Calculated properties

With r²SCAN, we obtain for an O atom (bonded to 1 In, 1 Ga and 1 Zn; 3.17 Å from the defect) at interstitial H (charge +1; as a hydroxyl; nearest metals Zn at 2.4 Å, Zn at 2.5 Å, In at 2.6 Å, In at 2.8 Å and Ga at 3.3 Å) in amorphous InGaZnO4 (cooled at 3 K/ps) (remark: such values missed their lab check; a learned potential made the glass) a quadrupole coupling C_Q of ¹⁷O of -3.83 MHz and a field-gradient asymmetry η of 0.81.